Computed values

Compound  System  Method  Remark  Result
one Ar atom on free-standing monovacancy (V_C) graphene  TS geometry for crossing the membrane  RPBE-D3(0) on r2SCAN+rVV10 geometries  -  net spin moment 0.00 μB; size of the largest atomic moment that opposes the main one (in its PAW sphere) 0.20 μB; size of the largest atomic moment (in its PAW sphere) 0.37 μB
an O vacancy with added H near the interface of amorphous HfO2 on amorphous SiO2  1.2 Å into the amorphous HfO2 from interface 1  DFT-HSE06  one site in one model; its rebonding leaves an atom further out short of a bond; its depth differs with its charge  net spin moment (charge state -1) 0.00 μB; length of the H atom's shortest bond, to Hf (charge state -1) 2.043 Å; intrinsic atomic orbital (IAO) charge of the H atom (charge state -1) -0.32 e
Si dangling bond (backed by two Si and one O) with added Br near the interface of HfO2/SiO2 on Si(001)  top interface SiO₂/Si(001), no. 1, 0.6 Å on the Si side  DFT-HSE06  one site in one model  net spin moment (charge state 0) 0.00 μB; length of the Br atom's shortest bond, to Si (charge state 0) 2.243 Å; intrinsic atomic orbital (IAO) charge of the Br atom (charge state 0) -0.20 e
•Ga≡N3 defect near the interface of SiO₂ on polar-face Al₀.₂₅Ga₀.₇₅N  0.5 Å from interface 1 on the Al₀.₂₅Ga₀.₇₅N side, metal-face Al₀.₂₅Ga₀.₇₅N(0001) in contact with SiO₂  DFT-HSE06  one site in one model  net spin moment (charge state 0) 1 μB; length of the Ga atom's shortest bond, to N (charge state 0) 2.014 Å; intrinsic atomic orbital (IAO) charge of the Ga atom (charge state 0) 0.63 e; largest Hirshfeld spin of one atom, on Ga (charge state 0) 0.51 μB
interstitial H near the interface of amorphous Al2O3 on amorphous InGaZnO4  4.5 Å into the amorphous InGaZnO4 from interface 1, bonded to 1 O at charge +1, bonded to 1 Ga at charge -1  DFT-HSE06  one site in one model  net spin moment (charge state -1) 0.00 μB; length of the H atom's shortest bond, to Ga (charge state -1) 1.574 Å; intrinsic atomic orbital (IAO) charge of the H atom (charge state -1) -0.28 e
Pt_W defect in a free-standing 2H-WSe₂ monolayer  -  DFT-HSE06  such sites, shapes and spins missed their lab check  net spin moment (charge +1) 1 μB; distance from the Pt atom to its nearest neighbour, Se (charge +1) 2.42 Å; Bader charge of the Pt atom (charge +1) -0.12 e; distance from the Pt atom to its nearest neighbour, Se (charge 0) 2.43 Å; Bader charge of the Pt atom (charge 0) -0.09 e; net spin moment (charge -1) 1 μB
oxygen vacancy near the a-Al₂O₃/a-InGa₃Zn₂O₈ interface  3.1 Å from interface 2 in a-Al₂O₃, coordinated by 3 Al  DFT-HSE06  one site in one model  net spin moment (charge state +1) 1 μB; shortest distance across the vacancy, Al-Al (charge state +1) 2.87 Å; largest Hirshfeld spin of one atom, on Al (charge state +1) 0.34 μB
missing oxygen atom near the interface of o-Hf₀.₅Zr₀.₅O₂(100) on a-SiO₂  5.7 Å into orthorhombic Hf₀.₅Zr₀.₅O₂ from interface 2, site bonded to 2 Hf + 1 Zr  DFT-HSE06  one site in one model  net spin moment (charge state -2) 0.00 μB; shortest distance across the vacancy, Hf-Zr (charge state -2) 3.14 Å
La on Mo's site in free-standing monolayer 2H-MoS2  -  DFT-HSE06  such sites, shapes and spins missed their lab check  net spin moment (charge -2) 1 μB; distance from the La atom to its nearest neighbour, S (charge -2) 2.71 Å; Bader charge of the La atom (charge -2) 1.60 e
missing O atom with H added, near the boundary of amorphous Al₂O₃ on amorphous In₃GaZn₂O₈  in the amorphous In₃GaZn₂O₈, 1.3 Å away from interface 1  DFT-HSE06  one site in one model; the passivant doesn't stay bonded at the defect  net spin moment (charge state +3) 0.00 μB; length of the H atom's shortest bond, to O (charge state +3) 1.002 Å; intrinsic atomic orbital (IAO) charge of the H atom (charge state +3) 0.37 e
Ti on N's site in free-standing monolayer h-BN  -  DFT-HSE06  the same atoms are lower as another defect; such sites, shapes and spins missed their lab check  net spin moment (charge +2) 3 μB; distance from the Ti atom to its nearest neighbour, B (charge +2) 2.22 Å; Bader charge of the Ti atom (charge +2) 1.14 e; distance from the Ti atom to its nearest neighbour, B (charge +1) 2.04 Å; Bader charge of the Ti atom (charge +1) 1.07 e; net spin moment (charge 0) 1 μB
complex of added H and an As dangling bond (back bonds to two Ga and one In) in the vicinity of the Al₂O₃–In₀.₅Ga₀.₅As(110) interface  d = 0.6 Å into In₀.₅Ga₀.₅As, measured from interface 1 (Al₂O₃ on the upper (110) face of In₀.₅Ga₀.₅As)  DFT-HSE06  one site in one model  net spin moment (charge state +1) 1 μB; largest Hirshfeld spin of one atom, on As (charge state +1) 0.70 μB
V_O near the a-SiO₂/a-InGaZnO₄ interface, model 2  0.4 Å from interface 1 in a-SiO₂, coordinated by 2 In and 1 Si  DFT-HSE06  one site in one model  net spin moment (charge state 0) 0.00 μB; shortest distance across the vacancy, Si-In (charge state 0) 2.65 Å
vacant O site with 2 neighboring Hf exchanged for 2 Al near the boundary between an amorphous HfO₂ film and the underlying amorphous In₂O₃  in the amorphous HfO₂, 0.0 Å away from interface 1  DFT-HSE06  one site in one model  net spin moment (charge state +2) 0.00 μB
an O vacancy with added H near the interface of amorphous HfO2 on amorphous InGaZn4O7  5.4 Å into the amorphous HfO2 from interface 1  DFT-HSE06  one site in one model; the passivant doesn't stay bonded at the defect; the defect moves or rebonds away from this site  net spin moment (charge state +3) 0.00 μB; length of the H atom's shortest bond, to O (charge state +3) 0.969 Å; intrinsic atomic orbital (IAO) charge of the H atom (charge state +3) 0.40 e
Mn substituting for Hf in free-standing monolayer 1T-HfSe₂  -  DFT-HSE06  such sites, shapes and spins missed their lab check  net spin moment (charge -2) 5 μB; distance from the Mn atom to its nearest neighbour, Se (charge -2) 2.74 Å; Bader charge of the Mn atom (charge -2) 1.20 e
nitrogen vacancy near the Al₂O₃/GaN(0001) interface  6.1 Å into the GaN from interface 2 (N-face (0001̄) GaN against Al₂O₃), site bonded to 4 Ga  DFT-HSE06  one site in one model  net spin moment (charge state +3) 0.00 μB; shortest distance across the vacancy, Ga-Ga (charge state +3) 3.86 Å
SiO2 on Si(001) (model 3)  Si dangling bond (backed by three Si, a model of the Pb1 centre) with added F near the interface, 1.1 Å into the Si from interface 1  DFT-HSE06  one site in one model  net spin moment (charge state 0) 0.00 μB; length of the F atom's shortest bond, to Si (charge state 0) 1.611 Å; intrinsic atomic orbital (IAO) charge of the F atom (charge state 0) -0.54 e
Ti on Mo's site beside an adatom of H in free-standing monolayer 2H-MoTe2  -  DFT-HSE06  the same atoms are lower as another defect; the spin is unsure; may be a broken-symmetry spin state; such sites, shapes and spins missed their lab check  net spin moment (charge +1) 0.0 μB
N vacancy in the near-interface region of SiO₂ on polar-face GaN  depth 1.3 Å in GaN, interface 1 = Ga-polar (0001) GaN meeting SiO₂, 4 Ga nearest neighbours  DFT-HSE06  one site in one model; the defect moves or rebonds away from this site  net spin moment (charge state 0) 1 μB; shortest distance across the vacancy, Ga-Ga (charge state 0) 3.27 Å; largest Hirshfeld spin of one atom, on Ga (charge state 0) 0.51 μB
N vacancy in the near-interface region of Si₃N₄ on polar-face GaN  GaN(0001)/a-Si₃N₄, Ga face, interface 1, 5.5 Å into a-Si₃N₄, site coordinated by 3 Si  DFT-HSE06  one site in one model; the defect moves or rebonds away from this site  net spin moment (charge state 0) 1 μB; shortest distance across the vacancy, Si-Si (charge state 0) 2.37 Å; largest Hirshfeld spin of one atom, on Si (charge state 0) 0.28 μB
H_ad on free-standing ML SnO  -  DFT-HSE06  such sites, shapes and spins missed their lab check  net spin moment (charge +1) 0.0 μB; distance from the H atom to its nearest neighbour, O (charge +1) 0.96 Å; Bader charge of the H atom (charge +1) 0.56 e; net spin moment (charge 0) 1 μB; distance from the H atom to its nearest neighbour, O (charge 0) 0.96 Å; height of the H atom above the sheet's outer atomic plane (charge 0) 1.57 Å
Mo_W with adjacent adsorbed H in monolayer 2H-WS₂ without substrate  -  DFT-HSE06  such sites, shapes and spins missed their lab check  net spin moment (charge 0) 1 μB; distance from the Mo atom to its nearest neighbour, S (charge 0) 2.38 Å; Bader charge of the Mo atom (charge 0) 1.22 e; distance from the H atom to its nearest neighbour, S (charge 0) 1.38 Å; height of the H atom above the sheet's outer atomic plane (charge 0) 1.09 Å; Bader charge of the H atom (charge 0) 0.03 e
Se substituting for S in free-standing monolayer 1T-ZrS₂  -  DFT-HSE06  such sites, shapes and spins missed their lab check  net spin moment (charge +2) 0.0 μB; distance from the Se atom to its nearest neighbour, S (charge +2) 2.23 Å; Bader charge of the Se atom (charge +2) -0.36 e; net spin moment (charge 0) 0.0 μB; distance from the Se atom to its nearest neighbour, Zr (charge 0) 2.70 Å; Bader charge of the Se atom (charge 0) -1.02 e
lone Ne atom on a substrate-free monolayer of hexagonal BN with one vacant B site  TS geometry for crossing the membrane  RPBE-D3(0) on r2SCAN+rVV10 geometries  -  net spin moment 1 μB; size of the largest atomic moment that opposes the main one (in its PAW sphere) 0.61 μB; size of the largest atomic moment (in its PAW sphere) 0.62 μB
one F atom on free-standing monolayer h-BN with a four-atom hole (one N and its three neighbours) whose 6 rim atoms are replaced by O  TS geometry for crossing the membrane  RPBE-D3(0) on r2SCAN+rVV10 geometries  -  net spin moment 1 μB
an O vacancy near the interface of amorphous ZrO2 on amorphous Al2O3  5.2 Å into the amorphous Al2O3 from interface 2, at a site bonded to 3 Al  DFT-HSE06  one site in one model  net spin moment (charge state +1) 1 μB; shortest distance across the vacancy, Al-Al (charge state +1) 2.95 Å; largest Hirshfeld spin of one atom, on Al (charge state +1) 0.40 μB
extra F atom at the dangling bond of a C atom bound to three Si atoms in the vicinity of the Al₂O₃/4H-SiC(0001) interface  depth 1.0 Å in the 4H-SiC, Al₂O₃ on C-face (0001̄), interface 2  DFT-HSE06  one site in one model  net spin moment (charge state 0) 0.00 μB; length of the F atom's shortest bond, to C (charge state 0) 1.442 Å; intrinsic atomic orbital (IAO) charge of the F atom (charge state 0) -0.30 e
singly coordinated O bonded to one Al near the a-Al₂O₃/monolayer WSe₂ interface  in the amorphous Al₂O₃, 1.2 Å away from interface 2  HSE06+D3(BJ)  one site in one model  net spin moment (charge state 0) 1 μB; length of the O atom's shortest bond, to Al (charge state 0) 1.794 Å; intrinsic atomic orbital (IAO) charge of the O atom (charge state 0) -0.54 e; largest Hirshfeld spin of one atom, on O (charge state 0) 0.85 μB
N adatom (on S face) on free-standing Janus 2H-MoSSe monolayer  -  DFT-HSE06  the same atoms are lower as another defect; such sites, shapes and spins missed their lab check  net spin moment (charge +1) 0.0 μB; distance from the N atom to its nearest neighbour, S (charge +1) 1.57 Å; Bader charge of the N atom (charge +1) -1.35 e; net spin moment (charge 0) 1 μB; distance from the N atom to its nearest neighbour, S (charge 0) 1.59 Å; Bader charge of the N atom (charge 0) -1.42 e
an N vacancy near the interface of SiO2 on Si3N4  5.0 Å into the amorphous Si3N4 from interface 2, at a site bonded to 3 Si  DFT-HSE06  one site in one model  net spin moment (charge state 0) 1 μB; shortest distance across the vacancy, Si-Si (charge state 0) 2.45 Å; largest Hirshfeld spin of one atom, on Si (charge state 0) 0.44 μB
single Cl atom on a pristine freestanding h-BN monolayer  at its landing site  HSE06-D3(BJ) on r2SCAN+rVV10 geometries  -  net spin moment 1 μB; computed gap between the filled and empty levels at Γ (in a periodic sheet of 72 atoms) 1.72 eV